Crystal	Symmetry	System	Functional	Remark	Result	experiment
Pd	-	neutral interstitial palladium, 27-atom cell, chemical potentials of the pure elements	DFT-r2SCAN	-	formation energy 6.02 eV	-
α-NaS	-	(10-10) surface, 11.1 Å thick	DFT-HSE06	-	calculated band gap 1.45 eV	-
ordered Zn0.75Cd0.25Cl2	R-3m	isolated sheet, 1-layer slab	HSE06@PBE	-	calculated band gap 5.74 eV	-
GaSc2N3	P-3m1	zirconium incorporated on the scandium sublattice, 1 of 8 replaced	DFT-PBEsol	-	substitution energy 0.32 eV	-
NaCl-type InP	-	(001) surface, 16.4 Å thick	MACE-MPA-0 (machine-learned potential)	-	surface energy 0.24 J/m2	InP (F-43m): surface energy = 0.86 J/m² ((110) face, fracture surface energy)
Al6Co	I4/mmm	(100) surface, 7.0 Å thick	DFT-PBEsol	-	mean distance to the nearest neighbour 2.596 Å; distance between the film's outermost nuclei 5.445 Å; shortest distance between two atoms 2.344 Å	-
Au4GaBa	P6/mmm	-	PET-OMAD-S (machine-learned potential)	-	elastic constant C11 107.3 GPa; elastic constant C12 128.5 GPa; elastic constant C13 35.17 GPa; elastic constant C33 97.96 GPa; elastic constant C44 -108.5 GPa; highest zone-centre vibration of the computed cell 145.2 cm⁻¹	-
ordered Ge0.4Si0.6C	P3m1	-	PBE+D3	-	calculated widest gap near the Fermi level 1.834 eV; calculated gap between filled and empty levels 1.834 eV	-
Mn2Sb	P4/nmm	(100) surface, 7.7 Å thick	DFT-PBEsol	not the ground state	net magnetic moment 1.97 μB/atom	-
eta2-CuAl	-	(010) surface, 4.0 Å thick	DFT-r2SCAN	-	density of states within about 0.2 eV of the Fermi level 0.417 states/eV per atom	-
Co2Ge	Pnma	-	DFT-PBEsol	-	density of states within about 0.4 eV of the Fermi level 1.062 states/eV per atom; spin polarisation near the Fermi level -17.34 %; largest spin moment on one atom 0.534 μB	-
SnHfO4	Cmmm	neutral vacancy on the oxygen sublattice (next to 2 Hf and 1 Sn), biaxial ε_∥ = -0.75% on (001) ≡ {001}_tet, 24 atoms/cell	DFT-PBEsol	-	mean outward shift of the defect site's first shell of neighbours -0.109 Å; largest shift of a host atom 0.643 Å	-
ordered Mg0.5Zn0.5Ag3	P4/mmm	cadmium incorporated on the magnesium sublattice, 1 of 4 replaced	DFT-r2SCAN	-	density of states within about 0.4 eV of the Fermi level 0.269 states/eV per atom	-
ordered InP0.5Sb0.5	R-3m	(11-20) surface, 5.9 Å thick	DFT-PBEsol	-	mean distance to the nearest neighbour 2.713 Å; distance between the film's outermost nuclei 4.114 Å; shortest distance between two atoms 2.599 Å	-
Bi3SbTeSe5	-	isolated sheet	DFT (LDA)	-	formation energy -0.20 eV/atom	-
ordered In0.25Ga0.75Se	Cm	-	PET-OMat-S+D3(BJ) (machine-learned potential)	-	volume 25.7 Å³/atom	-
BiAlO3	R-3	-	DFT-r2SCAN	-	formation energy -2.27 eV/atom	-
PbSiGe2	P3m1	(11-20) surface, 8.3 Å thick	DFT-PBE	-	ionization energy 4.50 eV	-
In2AlBP4	Cm	-	DFT-r2SCAN	-	volume 20.5 Å³/atom	-
alpha-MoCl3	-	neutral interstitial molybdenum, 32-atom supercell	DFT-PBE	-	net spin moment of the cell 0.000 μB; largest spin moment on one atom 1.605 μB	-
CuCaF4	I4/mcm	neutral vacancy on the fluorine sublattice, 24-atom supercell	revPBE+D3	-	net spin moment of the cell 3 μB; largest spin moment on one atom 0.621 μB	-
rock-salt ScN	Fm-3m	(001) surface, 6.8 Å thick	DFT (LDA)	doubtful: it includes the strain energy of another functional's geometry	surface energy 1.56 J/m2	-
ordered Ga0.4In0.6As	Cm	neutral vacancy on the arsenic sublattice (site 4 of 5), 40-atom supercell	DFT-r2SCAN	-	mean outward shift of the defect site's first shell of neighbours -0.126 Å; largest shift of a host atom 0.774 Å	-
BiSb3Se2Te4	Pm	isolated sheet, 1-layer slab	PBEsol+D3	-	calculated smallest direct gap 1.042 eV	-